DFT results

We ran r2SCAN on SnGeSi4 in P3m1, no. 156 and found that its cell parameter a is 4.006 Å and its lattice constant c is 19.67 Å. When Ba_K (site 1 of 2) in ordered K2CuP0.5Sb0.5 in Amm2, no. 38 (1/16 substitution) is calculated with r2SCAN, the cell parameter a is 6.074 Å, the b is 10.22 Å, the lattice constant c is 7.573 Å, the average distance from the dopant site to its 15 nearest neighbors is 3.743 Å and the per-atom volume change ΔV/V_0 is -0.439 %. When ilmenite-type VCuO3 in R-3, no. 148 is calculated with r2SCAN, the cell parameter a is 4.928 Å and the lattice constant c is 14.07 Å. When AlP in P42/mnm is calculated with r2SCAN, the cell parameter a is 6.643 Å and the lattice constant c is 3.897 Å. We ran r2SCAN on body-centered cubic sodium and found that its cell parameter a is 4.225 Å, its density ρ is 1.012 g cm⁻³, its average nearest-neighbour interatomic distance is 3.659 Å and its shortest nearest-neighbor distance is 3.659 Å. In experiments on it, a = 4.291 Å (bcc) and the density is 0.9712 g/cm³ (298 K). When In6ScY in P4/mmm, no. 123 is calculated with r2SCAN, the cell parameter a is 4.555 Å and the lattice constant c is 9.117 Å. When Sb_Nb in WC-type niobium nitride (1/18 substitution) is calculated with r2SCAN, the cell parameter a is 2.958 Å, the lattice constant c is 2.901 Å, the average distance from the dopant site to its 6 nearest neighbors is 2.386 Å and the per-atom volume change ΔV/V_0 is 1.239 %. We ran r2SCAN on molybdenum(III) oxide in R-3c, no. 167 and found that its cell parameter a is 4.647 Å, its lattice constant c is 16.78 Å, its density ρ is 7.616 g cm⁻³, its average nearest-neighbour interatomic distance is 2.049 Å and its shortest nearest-neighbor distance is 2.049 Å. We ran r2SCAN on Sb substituting for V in VMoN2 in P-6m2 (1 in 9) and found that its cell parameter a is 2.831 Å, its lattice constant c is 5.550 Å, its average distance from the dopant site to its 6 nearest neighbors is 2.258 Å and its per-atom volume change ΔV/V_0 is 3.466 %. When Ti_Zr in Bi2FeZr3Hf3 in P31m, no. 157 (1/9 substitution) is calculated with r2SCAN, the cell parameter a is 7.816 Å, the lattice constant c is 3.671 Å, the average distance from the dopant site to its 13 nearest neighbors is 3.237 Å and the per-atom volume change ΔV/V_0 is -0.448 %. When AlGaBAs3 in Imm2, no. 44 is calculated with HSE06, the cell parameter a is 3.764 Å, the b is 3.778 Å, the lattice constant c is 16.54 Å, the density ρ is 4.691 g cm⁻³, the average nearest-neighbour interatomic distance is 2.300 Å and the shortest nearest-neighbor distance is 2.193 Å. When Hf_Zr in Zr2Ti3C2N3 in C2/m, no. 12 (25% Hf doping) is calculated with r2SCAN, the cell parameter a is 10.41 Å, the b is 3.138 Å, the lattice constant c is 7.672 Å, the average distance from the dopant site to its 6 nearest neighbors is 2.231 Å and the per-atom volume change ΔV/V_0 is -0.517 %.